## gas-phase dissociative electron attachment e⁻ + WMe → W⁻ + CH3
ωB97M-V//ωB97X-D3(BJ) results
remark: not checked against measurements
0 K thermochemical threshold energy: 1.65 eV